First-principles data

compound  space group  method  result  measured
antiperovskite Mn₃NZn  -  r2SCAN  largest atomic moment 3.02 μB; magnetisation 0.00 T; size of the spin polarisation at Fermi level 0.0 %; lead of parallel spins over the best other order -23 meV per magnetic atom  ordered moment 1 μB (cubic, for Mn, 4.2 K, Mn II site)
monoclinic F₅KOW  Cm, #8  r2SCAN+rVV10  density 4.73 g/cm³; cohesive energy 5.04 eV/atom  -
monoclinic CdS₄SnSr₂  Pm, #6  r2SCAN  net magnetic moment 0.00 μB per atom  -
trigonal CdF₆LuRb  P3̄, #147  PBEsol  net magnetic moment 0.00 μB per atom  -